Simulation summary

With DFT (PBEsol), we obtain for Cu₃YZn₂ (Cmmm) a bulk modulus B0 of 114 GPa.
With WC, we obtain for Nb5Pt (Cmmm) an average volume per atom of 17.2 A^3/atom.
With DFT (r2SCAN), we obtain for Mo₃Ta₄ (I4/mmm) a bulk modulus B0 of 232 GPa.
Calculations on Cd6SeTe5 (P-4m2) with PET-OMat-S (machine-learned potential) (remark: doubtful) yield a lattice thermal conductivity at room temperature, averaged over x, y and z of 4.222 W/m-K, a phonon thermal conductivity κph in the plane normal to c at room temperature of 4.241 W/m-K, a κL,c(300 K) of 4.183 W/m-K and an average κL at room temperature (isotopically pure) of 4.278 W/m-K.